Calculated properties

At the PBEsol on HSE06 geometries level, Pd_Si in Si (charge -1, spin 1/2, about C1 symmetry, nucleus: Si with 4 Si at 2.34 to 2.36 Å, 3.85 Å from the atom with the most spin) (remark: not the lowest state that a search found; the ground state is unsure) shows a net spin on the atom (in its Voronoi cell) of 0.031 electrons.